Calculations on the reaction MoHCp(CO)3(g) + 5/2 N2H4(g) → Mo(s) + 5 HCN(g) + 3 CO(g) + 11/2 H2(g) with rev-vdW-DF2 (remark: this method missed its lab check, putting depositions too far uphill) yield a ΔE_rxn (electronic) of 8.19 eV, a reaction free energy at 200 °C with each gas at 1 bar of -0.17 eV, a reaction free energy at 300 °C with each gas at 1 bar of -1.58 eV and a reaction free energy at 400 °C with each gas at 1 bar of -2.99 eV.
Calculations on NbPtGe (Pnma) (r²SCAN geometry, b < a < c setting) with PBEsol + Boltzmann transport with a constant mean free path (remark: the same calculation in r2SCAN missed its lab check) yield an apparent charge-carrier density from the modulus of the mean Hall constant at 295 K of 1.59 ×10²² cm⁻³ and a Hall mobility μH at 295 K per nanometer of mean free path of 1.94 cm2/V·s.
With r2SCAN + Boltzmann transport, we obtain for LiRhAl2 (Fm-3m) (remark: this method missed its lab check) an electron-phonon resistivity ρe-ph at T = 295 K of 8.56 μΩ cm, an electron-phonon resistivity ρe-ph at T = 373 K of 11.2 μΩ cm and an electron-phonon resistivity ρe-ph at T = 673 K of 20.9 μΩ cm.
With PBE0-D3(BJ), we obtain for the gas-phase reaction HfEt4 + H2S → HfEt3(SH) + C2H6 a magnitude of the imaginary vibrational frequency at the first-order saddle point of 561 cm-1, a transition-state S-H bond length (bond being broken) of 1.516 Å, a transition-state Hf-C bond length (bond being broken) of 2.319 Å, a transition-state C-H bond length (bond being formed) of 1.628 Å and a transition-state Hf-S bond length (bond being formed) of 2.862 Å.
Calculations on the reaction Ru(tmm)(CO)3 → C7H5O3Ru* + H* (by C-H scission; Ru(tmm)(CO)3 = tricarbonyl(trimethylenemethane)ruthenium) on Cu2O(100) with bridging OH at an areal density of 5.6/nm², standing in for copper's native oxide (in-plane cell area 1.43 nm², pressure of the gas 10 Pa) with transition-state theory on optB88-vdW//r2SCAN+rVV10 (remark: r2SCAN+rVV10 missed its lab check on sticking probabilities; a lower path may exist; with estimated vibrations) yield a log k (base 10, k in s⁻¹) for the surface reaction from the adsorbed state at 250 °C of -2.1.
With transition-state theory on r2SCAN+rVV10, we obtain for the reaction ZrCp(NMe2)3 → Zr(C5H5)(NMe2)2* + NMe2* (ZrCp(NMe2)3 = (cyclopentadienyl)tris(dimethylamido)zirconium) on bare tungsten(110) (in-plane cell area 1.13 nm², pressure of the gas 10 Pa) (remark: this method missed its lab check on sticking probabilities; crowded by its periodic images; the adsorbed molecule has a nearly broken bond; with estimated vibrations) a log10 of the prefactor of the reaction from the adsorbed state in s⁻¹ at 250 °C of 11.4 and a log k (base 10, k in s⁻¹) for the surface reaction from the adsorbed state at 250 °C of 0.7.
Calculations on a silicon vacancy close to the Si(001)/HfO2 interface (in Si, d = 8.5 Å from interface 1 (top Si(001) face/HfO2), site CN = 4 (Si)) with HSE (remark: one site in one model) yield a net spin magnetic moment in charge state +2 of 0.00 μB and a d_min(Si–Si) across the vacancy, q = +2 of 3.65 Å.
With CCSD(T)//ωB97X-D3(BJ), we obtain for dissociative electron attachment to gas-phase SO(OH)2 yielding O⁻ and S(OH)2 (parent molecule: sulfurous acid) (remark: not checked against measurements) a thermodynamic threshold energy at 0 K of 3.50 eV.
Calculations on the reaction O-H* + Hf(NMe2)4 → O-Hf(NMe2)3* + HNMe2 (Hf(NMe2)4 = tetrakis(dimethylamido)hafnium) at a full inhibitor layer of bis(dimethylamino)dimethylsilane (bound by SiMe2(NMe2)2 + H* → SiC4H12N* + C2H7N; 1.8 per nm²), less one molecule per cell, on amorphous Al2O3 surface with an OH density of 7.2 nm⁻² (in-plane cell area 1.11 nm², pressure of the gas 10 Pa) with transition-state theory on r2SCAN+rVV10 (remark: not checked against measurements; one patch of a glass that a learned potential made; the slab has a lower form; with estimated vibrations) yield a log10 of the reaction probability per impingement at T = 250 °C of 0.0.
Calculations on a surface Si atom (bonded to 3 Si, and to Zr of the adsorbate; 0.2 Å below the adsorbate-free surface's top heavy atom; one of 2 alike) beside reacted ZrCl4 (split into Cl2Zr (on Si) and 2 × Cl (on Si)) on bare Si(100), with buckled dimers (p(2×2)) (coverage 0.85 per nm²) with r2SCAN on r2SCAN+rVV10 geometries (remark: other products may be lower) yield an initial-state Bader charge of Si (no core hole) of -0.28 e, a Bader charge on Si in the core-hole state, including the charge of the hole of -1.29 e and an initial-state ΔBE(Si 2p3/2) range across like atoms (max − min) of 0.09 eV.
With HSE06 on r2SCAN+rVV10 geometries, we obtain for a free-standing (010) slab of polar orthorhombic (Pca21) Hf0.5Zr0.5O2 with 6 cation layers (clean slab, biaxial strain of +1.5%, polar axis along c, alternating Hf/Zr layers) (remark: not checked against measurements; it may have no barrier to the lower form; only metastable) a surface energy (mean of both faces, relative to the equally strained crystal) of 1.75 J m⁻², a total energy referenced to the zero-strain bulk monoclinic phase (space group P21/c) of 583.7 meV per cation and an absolute vacuum-level difference between the two surfaces of 0.00 eV.
Calculations on a metal with a share of the trapped electrons at an O vacancy (charge 0) in non-crystalline InGaZnO4 with r²SCAN (remark: such values missed their lab check, which had only other elements; a learned potential made the glass; some sites may ionize in a larger cell; some sites include a lasting rearrangement of the glass) yield an average absolute ¹¹⁵In quadrupole coupling constant C_Q for the 8 sites where In is bonded to 5 O of 205 MHz.
With HSE, we obtain for interstitial B in monoclinic HfO2 (in the lowest-energy configuration along its migration path) (remark: a rival form or path lies close; not checked against measurements) a trace of the relaxation volume tensor for q = +3, EF at the VBM of 7.1 Å3 and a ΔV_rel (q = +3, EF = EC) of 7.3 Å3.
With r2SCAN+rVV10, we obtain for the reaction N-H* + HfCp(NMe2)3 → N-Hf(NMe2)3* + CpH (first ligand exchange) on β-Si3N4(0001) substrate with reactive-site densities of 6.0 NH2/nm² and 6.0 NH/nm² (periodic surface cell, 1.50 nm²) a length of the newly formed Hf-N bond in the product of 2.06 Å.
Calculations on the gas-phase reaction GeF(OH)3 → GeF(OH)2 + OH with CCSD(T)//PBE0-D3(BJ) (remark: not checked against measurements) yield an enthalpy of bond dissociation at 298 K of 446.4 kJ mol⁻¹.
Calculations on chd adsorbed on Rh(111) (chd: 1,3-cyclohexadiene) with r2SCAN+rVV10//rev-vdW-DF2 (remark: the same calculation in rev-vdW-DF2 missed its lab check on binding energies; the slab's lower magnetic state isn't used) yield a harmonic Gibbs free energy of adsorption at 10 Pa and 200 °C of -1.45 eV, a harmonic Gibbs free energy of adsorption at 10 Pa and 300 °C of -1.17 eV and a harmonic Gibbs free energy of adsorption at 10 Pa and 400 °C of -0.88 eV.